We ran PBEsol on LaCdRbF<sub>6</sub> (#149) and found that its shear modulus (VRH average) is 8.86 GPa, its Hill-averaged Young's modulus is 23.48 GPa, its elastic constant C<sub>11</sub> is 50.24 GPa, its elastic constant C<sub>12</sub> is 31.40 GPa and its elastic constant C<sub>13</sub> is 15.78 GPa.

We ran MACE-MPA-0 (machine-learned potential) on Pd<sub>3</sub>Ir<sub>3</sub>Ge<sub>2</sub>Si (#38) (remark: doubtful: the cell is unstable against strain in DFT) and found that its shear modulus (VRH average) is 49.99 GPa, its Hill-averaged Young's modulus is 138.6 GPa, its Voigt-Reuss-Hill Poisson ratio ν<sub>VRH</sub> is 0.387, its polycrystalline longitudinal elastic wave velocity v<sub>l</sub> is 4.492 km/s, its polycrystalline transverse sound velocity is 1.931 km/s and its Debye temperature from elastic constants is 265.1 K.

When CoFe<sub>4</sub>Zr (#160) is calculated with MACE-MPA-0 (machine-learned potential), the shear modulus (VRH average) is 65.22 GPa, the Hill-averaged Young's modulus is 172.8 GPa, the highest phonon frequency at q = 0 for the cell used in the calculation is 293.8 cm⁻¹, the mixing energy relative to ZrCo<sub>5</sub> and ZrFe<sub>5</sub> in the F-43m structure is -13.49 meV atom⁻¹, the Voigt-Reuss-Hill Poisson ratio ν<sub>VRH</sub> is 0.324 and the polycrystalline longitudinal elastic wave velocity v<sub>l</sub> is 5.704 km/s.

We ran PET-OMat-S (machine-learned potential) on AlMn<sub>2</sub>Si (#107) and found that its shear modulus (VRH average) is 85.48 GPa, its Hill-averaged Young's modulus is 216.9 GPa, its elastic constant C<sub>11</sub> is 298.3 GPa, its elastic constant C<sub>12</sub> is 48.39 GPa, its elastic constant C<sub>13</sub> is 102.2 GPa and its elastic constant C<sub>33</sub> is 311.7 GPa.

We ran MACE-MPA-0 (machine-learned potential) on Ti<sub>4</sub>O (#221) and found that its shear modulus (VRH average) is 51.71 GPa, its Hill-averaged Young's modulus is 138.3 GPa, its elastic constant C<sub>11</sub> is 179.5 GPa, its elastic constant C<sub>12</sub> is 122.4 GPa, its elastic constant C<sub>44</sub> is 76.94 GPa and its Voigt-Reuss-Hill Poisson ratio ν<sub>VRH</sub> is 0.337.

When MgBaF<sub>2</sub> (#166) is calculated with PET-MAD-S 1.6 (machine-learned potential), the shear modulus (VRH average) is 17.33 GPa, the Hill-averaged Young's modulus is 46.51 GPa, the elastic constant C<sub>11</sub> is 68.98 GPa, the elastic constant C<sub>12</sub> is 40.23 GPa, the elastic constant C<sub>13</sub> is 37.46 GPa and the elastic constant C<sub>33</sub> is 72.88 GPa.

We ran PET-OMAD-S (machine-learned potential) on PdPtSi<sub>4</sub> (#123) and found that its shear modulus (VRH average) is 12.05 GPa, its Hill-averaged Young's modulus is 35.15 GPa, its elastic constant C<sub>11</sub> is 156.8 GPa, its elastic constant C<sub>12</sub> is 134.4 GPa, its elastic constant C<sub>13</sub> is 131.4 GPa and its elastic constant C<sub>33</sub> is 153.1 GPa.

When GaRuTi (#74) is calculated with PET-OMat-S (machine-learned potential), the shear modulus (VRH average) is 60.93 GPa, the Hill-averaged Young's modulus is 161.6 GPa, the Voigt-Reuss-Hill Poisson ratio ν<sub>VRH</sub> is 0.326, the polycrystalline longitudinal elastic wave velocity v<sub>l</sub> is 5.497 km/s, the polycrystalline transverse sound velocity is 2.792 km/s and the Debye temperature from elastic constants is 373.8 K.

We ran PBEsol on K2TiTeO6 (Fm-3m) and found that its shear modulus (VRH average) is 117.4 GPa, its Hill-averaged Young's modulus is 284.9 GPa, its elastic constant C<sub>11</sub> is 337.9 GPa, its elastic constant C<sub>12</sub> is 79.79 GPa and its elastic constant C<sub>44</sub> is 110.2 GPa.

We ran PET-OMat-S (machine-learned potential) on DyCa<sub>2</sub>S<sub>3</sub> (#164) and found that its shear modulus (VRH average) is 44.25 GPa, its Hill-averaged Young's modulus is 109.2 GPa, its elastic constant C<sub>11</sub> is 124.0 GPa, its elastic constant C<sub>12</sub> is 35.05 GPa, its elastic constant C<sub>13</sub> is 45.50 GPa and its elastic constant C<sub>33</sub> is 115.0 GPa.

We ran PET-OMAD-S (machine-learned potential) on full-Heusler Ru<sub>2</sub>TiSi and found that its shear modulus (VRH average) is 137.5 GPa, its Hill-averaged Young's modulus is 346.8 GPa, its elastic constant C<sub>11</sub> is 454.5 GPa, its elastic constant C<sub>12</sub> is 135.9 GPa, its elastic constant C<sub>44</sub> is 124.6 GPa and its Voigt-Reuss-Hill Poisson ratio ν<sub>VRH</sub> is 0.261.

When SnHgCs<sub>2</sub>S<sub>4</sub> (#5) is calculated with PBEsol, the shear modulus (VRH average) is 8.54 GPa, the Hill-averaged Young's modulus is 22.84 GPa, the Voigt-Reuss-Hill Poisson ratio ν<sub>VRH</sub> is 0.338, the polycrystalline longitudinal elastic wave velocity v<sub>l</sub> is 2.723 km/s and the polycrystalline transverse sound velocity is 1.347 km/s.

We ran SevenNet-0 (machine-learned potential) on Ca6Pb2NF (Fm-3m) and found that its shear modulus (VRH average) is 9.99 GPa, its Hill-averaged Young's modulus is 27.42 GPa, its elastic constant C<sub>11</sub> is 40.10 GPa, its elastic constant C<sub>12</sub> is 33.59 GPa, its elastic constant C<sub>44</sub> is 20.21 GPa and its Voigt-Reuss-Hill Poisson ratio ν<sub>VRH</sub> is 0.372.

When GaCuNa<sub>2</sub>F<sub>6</sub> (#12) is calculated with SevenNet-l3i5 (machine-learned potential), the shear modulus (VRH average) is 12.02 GPa, the Hill-averaged Young's modulus is 32.26 GPa, the Voigt-Reuss-Hill Poisson ratio ν<sub>VRH</sub> is 0.342, the polycrystalline longitudinal elastic wave velocity v<sub>l</sub> is 3.883 km/s, the polycrystalline transverse sound velocity is 1.904 km/s and the Debye temperature from elastic constants is 260.0 K.

We ran PET-OMat-S+D3(BJ) (machine-learned potential) on ZnNaTeH (#166) and found that its shear modulus (VRH average) is 16.88 GPa, its Hill-averaged Young's modulus is 42.37 GPa, its elastic constant C<sub>11</sub> is 63.46 GPa, its elastic constant C<sub>12</sub> is 21.02 GPa, its elastic constant C<sub>13</sub> is 17.34 GPa and its elastic constant C<sub>33</sub> is 34.37 GPa.

We ran PET-OMAD-S (machine-learned potential) on InPd<sub>3</sub> (#25) and found that its shear modulus (VRH average) is 37.50 GPa, its Hill-averaged Young's modulus is 104.3 GPa, its Voigt-Reuss-Hill Poisson ratio ν<sub>VRH</sub> is 0.392, its polycrystalline longitudinal elastic wave velocity v<sub>l</sub> is 4.285 km/s, its polycrystalline transverse sound velocity is 1.809 km/s and its Debye temperature from elastic constants is 243.1 K.

We ran SevenNet-l3i5 (machine-learned potential) on Ti<sub>4</sub>C<sub>2</sub>PS (#187) and found that its shear modulus (VRH average) is 98.48 GPa, its Hill-averaged Young's modulus is 248.0 GPa, its elastic constant C<sub>11</sub> is 269.6 GPa, its elastic constant C<sub>12</sub> is 88.77 GPa, its elastic constant C<sub>13</sub> is 137.1 GPa and its elastic constant C<sub>33</sub> is 294.1 GPa.

We ran PBEsol on TiSnTe4 (I-4) and found that its shear modulus (VRH average) is 6.96 GPa, its Hill-averaged Young's modulus is 18.32 GPa, its elastic constant C<sub>11</sub> is 20.38 GPa, its elastic constant C<sub>12</sub> is 13.69 GPa, its elastic constant C<sub>13</sub> is 14.00 GPa and its elastic constant C<sub>33</sub> is 26.40 GPa.

We ran PET-OMat-S+D3(BJ) (machine-learned potential) on Ag<sub>2</sub>CaSiTe<sub>4</sub> (#121) (remark: doubtful: it relaxed to a cell whose proportions differ from the given one's by over 8%) and found that its shear modulus (VRH average) is 11.17 GPa, its Hill-averaged Young's modulus is 30.42 GPa, its elastic constant C<sub>11</sub> is 68.63 GPa, its elastic constant C<sub>12</sub> is 42.41 GPa, its elastic constant C<sub>13</sub> is 34.02 GPa and its elastic constant C<sub>33</sub> is 30.86 GPa.

When Hf<sub>2</sub>ZrS<sub>2</sub>Se<sub>4</sub> (#156) is calculated with PET-OMat-S+D3(BJ) (machine-learned potential), the shear modulus (VRH average) is 28.46 GPa, the Hill-averaged Young's modulus is 69.43 GPa, the elastic constant C<sub>11</sub> is 124.9 GPa, the elastic constant C<sub>12</sub> is 28.78 GPa, the elastic constant C<sub>13</sub> is 12.89 GPa and the elastic constant C<sub>33</sub> is 51.51 GPa.

When MgCdZn2TeS3 (Cm) is calculated with PET-OMAD-S (machine-learned potential), the shear modulus (VRH average) is 21.71 GPa, the Hill-averaged Young's modulus is 57.94 GPa, the highest phonon frequency at q = 0 for the cell used in the calculation is 328.1 cm⁻¹, the mixing energy relative to MgCdZn<sub>2</sub>S<sub>4</sub> and MgCdZn<sub>2</sub>Te<sub>4</sub> in the P-42m structure is 39.55 meV atom⁻¹, the Voigt-Reuss-Hill Poisson ratio ν<sub>VRH</sub> is 0.335 and the polycrystalline longitudinal elastic wave velocity v<sub>l</sub> is 4.482 km/s.

We ran PET-OMat-S (machine-learned potential) on ordered W<sub>1.5</sub>Mo<sub>1.5</sub>Rh (#115) and found that its shear modulus (VRH average) is 63.38 GPa, its Hill-averaged Young's modulus is 176.3 GPa, its elastic constant C<sub>11</sub> is 299.9 GPa, its elastic constant C<sub>12</sub> is 253.3 GPa, its elastic constant C<sub>13</sub> is 253.4 GPa and its elastic constant C<sub>33</sub> is 300.4 GPa.

When HfNbCr4 (F-43m) is calculated with MACE-MPA-0 (machine-learned potential), the shear modulus (VRH average) is 69.10 GPa, the Hill-averaged Young's modulus is 186.0 GPa, the elastic constant C<sub>11</sub> is 275.5 GPa, the elastic constant C<sub>12</sub> is 164.5 GPa, the elastic constant C<sub>44</sub> is 79.99 GPa and the Voigt-Reuss-Hill Poisson ratio ν<sub>VRH</sub> is 0.346.

We ran PET-MAD-S 1.6 (machine-learned potential) on NaAsS<sub>2</sub> (#15) and found that its shear modulus (VRH average) is 14.17 GPa, its Hill-averaged Young's modulus is 35.84 GPa, its Voigt-Reuss-Hill Poisson ratio ν<sub>VRH</sub> is 0.265, its polycrystalline longitudinal elastic wave velocity v<sub>l</sub> is 3.865 km/s, its polycrystalline transverse sound velocity is 2.186 km/s and its Debye temperature from elastic constants is 255.7 K.